With LC-ωPBE-D3(BJ)/SMD//B3LYP-D4, we obtain for the aqueous Si(OH)F2-OSi(OH)3 + OH⁻ reaction (Si–O cleavage, SiO2 cluster model) (3 further explicit waters, etchant at 1 mol/L, associative path) (remark: this method missed its lab check; the change with temperature is unreliable) a log10 of the Eyring rate per bond in s⁻¹ (80 °C, 1 mol/L of etchant) of 4.2.
Calculations on rupture of the Si–O linkage of Si(OSiH3)(OH)2-OSiH3 (a molecular model of SiO2) in water on attack by HO2⁻ (whose O–O linkage stays intact) (3 further explicit waters, etchant at 1 mol/L, associative path) with r²SCAN-D4/SMD//B3LYP-D4 (remark: this method missed its lab check; the change with temperature is unreliable) yield a log10 of the Eyring rate per bond in s⁻¹ (80 °C, 1 mol/L of etchant) of 2.8.
With r²SCAN-D4/SMD//B3LYP-D4, we obtain for the aqueous Si(OSiH3)(OH)2-OSiH3 + HF2⁻ reaction (Si–O cleavage, SiO2 cluster model) (3 further explicit waters, etchant at 1 mol/L, associative path) (remark: this method missed its lab check; the change with temperature is unreliable) a log10 of the Eyring rate per bond in s⁻¹ (80 °C, 1 mol/L of etchant) of 5.6.
With r²SCAN-D4/SMD//B3LYP-D4, we obtain for the aqueous oxidation of the Si-H bond of Si(OSiH3)3-H (a cluster model of silicon's native oxide) by HO2⁻ (3 further explicit waters, etchant at 1 mol/L, multistep oxidation) (remark: this method missed its lab check; the change with temperature is unreliable) a log10 of the Eyring rate per bond in s⁻¹ (80 °C, 1 mol/L of etchant) of 6.9.
With LC-ωPBE-D3(BJ)/SMD//B3LYP-D4, we obtain for the joint attack of HF and H3O⁺ in water that cleaves the Ge–O bond of Ge(OH)2F-OSiH3 (a molecular model of SiGe oxide) (3 further explicit waters, etchant at 1 mol/L, its parts already together, associative path) (remark: this method missed its lab check; the change with temperature is unreliable) a log10 of the Eyring rate per bond in s⁻¹ (80 °C, 1 mol/L of preassociated etchant) of 4.9.
Calculations on the Si-N cleavage reaction in the SiN_x wet etch by aqueous HF (model cluster Si(OH)2F-NHSiH3) (3 further explicit waters, etchant at 1 mol/L, associative path) with LC-ωPBE-D3(BJ)/SMD//B3LYP-D4 (remark: this method missed its lab check; the change with temperature is unreliable; ωB97M-V's Si-N barriers are far below those from measured etch rates) yield a log10 of the Eyring rate per bond in s⁻¹ (80 °C, 1 mol/L of etchant) of 5.1.
Calculations on aqueous hydrolysis of the silicon–nitrogen bond by H2O in silicon nitride modeled as the Si(NH2)3-NH2 cluster (3 further explicit waters, in pure water, associative path) with PBE0-D3(BJ)/SMD//B3LYP-D4 (remark: this method missed its lab check; the change with temperature is unreliable; ωB97M-V's Si-N barriers are far below those from measured etch rates) yield a log10 of the Eyring rate per bond in s⁻¹ (80 °C, in pure water) of 1.3 and a log10 of the Eyring rate per bond in s⁻¹ (160 °C, in pure water) of 1.9.
With ωB97M-V/C-PCM//B3LYP-D4, we obtain for Y–O bond cleavage in Y(OH)2(H2O)-OY(OH)2(H2O) (a cluster model of Y2O3) by F⁻ in aqueous solution (3 further explicit waters, etchant at 1 mol/L, a path on which the metal first binds the new group) (remark: this method missed its lab check; the change with temperature is unreliable; the metal has fewer neighbors than in many solids, so may react far more easily than its film; the metal may hold too few waters; ωB97M-V's barriers on metals are below measured ones; forms with a further bridge, which can be much lower, were left out) a log10 of the Eyring rate per bond in s⁻¹ (80 °C, 1 mol/L of etchant) of -2.5.
With ωB97M-V/C-PCM//B3LYP-D4, we obtain for the oxidation of the Si–Si bond in the silicon cluster model SiH2(OH)-SiH2F by HO2⁻ in aqueous solution (3 further explicit waters, etchant at 1 mol/L, multistep oxidation) (remark: this method missed its lab check; the change with temperature is unreliable) a log10 of the Eyring rate per bond in s⁻¹ (80 °C, 1 mol/L of etchant) of 8.9.
With LC-ωPBE-D3(BJ)/SMD//B3LYP-D4, we obtain for the aqueous oxidation of the Si-H bond of Si(OSiH3)3-H (a cluster model of silicon's native oxide) by peracetic acid with HF (3 further explicit waters, etchant at 1 mol/L, its parts already together, multistep oxidation) (remark: this method missed its lab check; the change with temperature is unreliable) a log10 of the Eyring rate per bond in s⁻¹ (80 °C, 1 mol/L of preassociated etchant) of -7.7.
With r²SCAN-D4/SMD//B3LYP-D4, we obtain for Ge-O bond breaking by HF(aq) in GeO2 modeled as a Ge(OH)F2-OGe(OH)3 cluster (3 further explicit waters, etchant at 1 mol/L, associative path) (remark: this method missed its lab check; the change with temperature is unreliable) a log10 of the Eyring rate per bond in s⁻¹ (80 °C, 1 mol/L of etchant) of 7.0.
Calculations on H3PO4-promoted Si–N hydrolysis of the silicon nitride model cluster Si(NH2)F2-N(SiH3)2 in water (3 further explicit waters, etchant at 1 mol/L, associative path) with LC-ωPBE-D3(BJ)/SMD//B3LYP-D4 (remark: this method missed its lab check; the change with temperature is unreliable; probably overstates the barrier, as another protonated group would leave first; ωB97M-V's Si-N barriers are far below those from measured etch rates) yield a log10 of the Eyring rate per bond in s⁻¹ (80 °C, 1 mol/L of etchant) of 2.5 and a log10 of the Eyring rate per bond in s⁻¹ (160 °C, 1 mol/L of etchant) of 4.7.
With r²SCAN-D4/SMD//B3LYP-D4, we obtain for Si–F bond cleavage in SiF3-F by H3PO4 in aqueous solution (3 further explicit waters, etchant at 1 mol/L, associative path) (remark: this method missed its lab check; the change with temperature is unreliable) a log10 of the Eyring rate per bond in s⁻¹ (80 °C, 1 mol/L of etchant) of 4.7 and a log10 of the Eyring rate per bond in s⁻¹ (160 °C, 1 mol/L of etchant) of 5.7.
Calculations on the aqueous cleavage of the Si-Si bond of Si(OH)3-SiH3 (a cluster model of silicon) by HF2⁻ with NH4⁺ (3 further explicit waters, etchant at 1 mol/L, its parts already together, associative path) with LC-ωPBE-D3(BJ)/SMD//B3LYP-D4 (remark: this method missed its lab check; the change with temperature is unreliable) yield a log10 of the Eyring rate per bond in s⁻¹ (80 °C, 1 mol/L of preassociated etchant) of -3.4.
Calculations on the aqueous oxidation of the Si-Si bond of Si(OH)3-SiH3 (a cluster model of silicon) by HO2⁻ (1 further explicit water, etchant at 1 mol/L, multistep oxidation) with ωB97M-V/C-PCM//B3LYP-D4 (remark: this method missed its lab check; the change with temperature is unreliable; with so few waters the separated reactants lie too high, so the etchant seems too reactive) yield a log10 of the Eyring rate per bond in s⁻¹ (80 °C, 1 mol/L of etchant) of 9.0.
Calculations on the aqueous cleavage of the Si-N bond of Si(NH2)-NH at a corner of the cage Si4(NH)6, whose other corners bear H (a cluster model of silicon nitride) by water (3 further explicit waters, in pure water, associative path) with ωB97M-V/C-PCM//B3LYP-D4 (remark: this method missed its lab check; the change with temperature is unreliable; ωB97M-V's Si-N barriers are far below those from measured etch rates) yield a log10 of the Eyring rate per bond in s⁻¹ (80 °C, in pure water) of -1.4 and a log10 of the Eyring rate per bond in s⁻¹ (160 °C, in pure water) of -0.3.
Calculations on the cleavage of the Si–O bond in the Al silicate model cluster Si(OH)3-OAl(OH)2(H2O) by aqueous HF2⁻ (3 further explicit waters, etchant at 1 mol/L, associative path) with ωB97M-V/C-PCM//B3LYP-D4 (remark: this method missed its lab check; the change with temperature is unreliable; the metal has fewer neighbors than in many solids, so may react far more easily than its film; the metal may hold too few waters; forms with a further bridge, which can be much lower, were left out) yield a log10 of the Eyring rate per bond in s⁻¹ (80 °C, 1 mol/L of etchant) of 5.4.
With r²SCAN-D4/SMD//B3LYP-D4, we obtain for the HF2⁻-induced splitting of the Si–N bond of the water-solvated silicon nitride cluster Si(NHSiH3)(NH2)2-NH2 (3 further explicit waters, etchant at 1 mol/L, associative path) (remark: this method missed its lab check; the change with temperature is unreliable; ωB97M-V's Si-N barriers are far below those from measured etch rates) a log10 of the Eyring rate per bond in s⁻¹ (80 °C, 1 mol/L of etchant) of 8.0.
With r²SCAN-D4/SMD//B3LYP-D4, we obtain for the aqueous Sn(OH)3-OSn(OH)3 + OH⁻ reaction (Sn–O cleavage, SnO2 cluster model) (4 further explicit waters, etchant at 1 mol/L, hydrolysis) (remark: this method missed its lab check; the change with temperature is unreliable; the metal has fewer neighbors than in many solids, so may react far more easily than its film; the metal may hold too few waters; ωB97M-V's barriers on metals are below measured ones; forms with a further bridge, which can be much lower, were left out) a log10 of the Eyring rate per bond in s⁻¹ (80 °C, 1 mol/L of etchant) of 6.7.
Calculations on the aqueous hydrolysis of the Si-N bond of Si(NHSiH3)3-NH2 (Si3N4 cluster model) assisted by ethylenediamine (EDA) (3 further explicit waters, etchant at 1 mol/L, associative path) with LC-ωPBE-D3(BJ)/SMD//B3LYP-D4 (remark: this method missed its lab check; the change with temperature is unreliable; ωB97M-V's Si-N barriers are far below those from measured etch rates) yield a log10 of the Eyring rate per bond in s⁻¹ (80 °C, 1 mol/L of etchant) of 2.1.
Calculations on the oxidative attack of Br2 on the In–P bond of the InCl2(H2O)–PH2 cluster model of InP in water (3 further explicit waters, etchant at 1 mol/L, multistep oxidation) with PBE0-D3(BJ)/SMD//B3LYP-D4 (remark: this method missed its lab check; the change with temperature is unreliable; rough, as its top isn't a saddle; the metal has fewer neighbors than in many solids, so may react far more easily than its film; the metal may hold too few waters; ωB97M-V's barriers on metals are below measured ones) yield a log10 of the Eyring rate per bond in s⁻¹ (80 °C, 1 mol/L of etchant) of 7.9.
With r²SCAN-D4/SMD//B3LYP-D4, we obtain for the aqueous oxidation of the Si-Si bond of SiH2(OH)-SiH2PH2 (a cluster model of phosphorus-doped silicon) by HO2⁻ (3 further explicit waters, etchant at 1 mol/L, multistep oxidation) (remark: this method missed its lab check; the change with temperature is unreliable) a log10 of the Eyring rate per bond in s⁻¹ (80 °C, 1 mol/L of etchant) of 7.2.
Calculations on the aqueous cleavage of the Ge-Si bond of GeH2-Si on an edge of a ten-atom cage cut from silicon and capped with H, as on a (100) face, with Si elsewhere (a cluster model of SiGe) by HF (3 further explicit waters, etchant at 1 mol/L, direct path with no adduct) with PBE0-D3(BJ)/SMD//B3LYP-D4 (remark: this method missed its lab check; the change with temperature is unreliable; ωB97M-V's barriers for Ge and SiGe are far above those from measured etch rates) yield a log10 of the Eyring rate per bond in s⁻¹ (80 °C, 1 mol/L of etchant) of -14.7.
With LC-ωPBE-D3(BJ)/SMD//B3LYP-D4, we obtain for Ge-Ge bond cleavage by F⁻ in the germanium cluster model GeH2F-GeH3 in water (3 further explicit waters, etchant at 1 mol/L, direct path with no adduct) (remark: this method missed its lab check; the change with temperature is unreliable; ωB97M-V's barriers for Ge and SiGe are far above those from measured etch rates) a log10 of the Eyring rate per bond in s⁻¹ (80 °C, 1 mol/L of etchant) of -10.1.
With ωB97M-V/C-PCM//B3LYP-D4, we obtain for the aqueous oxidation of the Ga-As bond of Ga(OH)2(H2O)-AsH2 (a cluster model of GaAs) by HO2⁻ (3 further explicit waters, etchant at 1 mol/L, multistep oxidation) (remark: this method missed its lab check; the change with temperature is unreliable; leaves out a competing branch in which the oxidant splits; B3LYP-D4 and ωB97M-V disagree, so the saddle may be misplaced; probably too high, as this functional overestimates saddles with a long O-O bond; the metal has fewer neighbors than in many solids, so may react far more easily than its film; the metal may hold too few waters; ωB97M-V's barriers on metals are below measured ones) a log10 of the Eyring rate per bond in s⁻¹ (80 °C, 1 mol/L of etchant) of -3.0.
Calculations on the aqueous cleavage of the B-N bond of B(NH2)(OH)-NHB(NH2)2 (a cluster model of boron nitride) by acid hydrolysis with H3O⁺ (3 further explicit waters, etchant at 1 mol/L, associative path) with ωB97M-V/C-PCM//B3LYP-D4 (remark: this method missed its lab check; the change with temperature is unreliable; probably overstates the barrier, as another protonated group would leave first) yield a log10 of the Eyring rate per bond in s⁻¹ (80 °C, 1 mol/L of etchant) of 4.6 and a log10 of the Eyring rate per bond in s⁻¹ (160 °C, 1 mol/L of etchant) of 5.9.
Calculations on the aqueous Si(SiH3)(OH)2-SiH3 + H2O reaction assisted by HF (Si–Si cleavage in a cluster model of silicon) (3 further explicit waters, etchant at 1 mol/L, direct path with no adduct) with PBE0-D3(BJ)/SMD//B3LYP-D4 (remark: this method missed its lab check; the change with temperature is unreliable) yield a log10 of the Eyring rate per bond in s⁻¹ (80 °C, 1 mol/L of etchant) of -3.0.
With ωB97M-V/C-PCM//B3LYP-D4, we obtain for the oxidation of SiH2(OH)-Si(GeH3)3 (a cluster analogue of SiGe) at its Si-Si linkage by H2O2 in aqueous media (3 further explicit waters, etchant at 1 mol/L, multistep oxidation) (remark: this method missed its lab check; the change with temperature is unreliable) a log10 of the Eyring rate per bond in s⁻¹ (80 °C, 1 mol/L of etchant) of -2.6.
With LC-ωPBE-D3(BJ)/SMD//B3LYP-D4, we obtain for H3O⁺-promoted P–O hydrolysis of the PSG cluster model PO(OH)2-OPO(OH)2 in water (3 further explicit waters, etchant at 1 mol/L, associative path) (remark: this method missed its lab check; the change with temperature is unreliable; probably too high, as the hydronium must stay beside the bond) a log10 of the Eyring rate per bond in s⁻¹ (80 °C, 1 mol/L of etchant) of 0.3 and a log10 of the Eyring rate per bond in s⁻¹ (160 °C, 1 mol/L of etchant) of 0.7.
With PBE0-D3(BJ)/SMD//B3LYP-D4, we obtain for the OH⁻-induced splitting of the Si–N bond of the water-solvated silicon nitride cluster Si(NHSiH3)2F-NHSiH3 (3 further explicit waters, etchant at 1 mol/L, associative path) (remark: this method missed its lab check; the change with temperature is unreliable; ωB97M-V's Si-N barriers are far below those from measured etch rates) a log10 of the Eyring rate per bond in s⁻¹ (80 °C, 1 mol/L of etchant) of 2.7.
With ωB97M-V/C-PCM//B3LYP-D4, we obtain for the wet-etch step in which aqueous HCl breaks the Ge-O bond of GeH2(GeH3)-OH (a cluster representing germanium) (3 further explicit waters, etchant at 1 mol/L, its parts already together, associative path) (remark: this method missed its lab check; the change with temperature is unreliable) a log10 of the Eyring rate per bond in s⁻¹ (80 °C, 1 mol/L of preassociated etchant) of 7.8.
With ωB97M-V/C-PCM//B3LYP-D4, we obtain for Al-Sb bond breaking by HCl(aq) in AlSb modeled as an Al(OH)2(H2O)-SbH2 cluster (3 further explicit waters, etchant at 1 mol/L, its parts already together, a path on which the metal first binds the new group) (remark: this method missed its lab check; the change with temperature is unreliable; the metal has fewer neighbors than in many solids, so may react far more easily than its film; the metal may hold too few waters; ωB97M-V's barriers on metals are below measured ones) a log10 of the Eyring rate per bond in s⁻¹ (80 °C, 1 mol/L of preassociated etchant) of 7.1.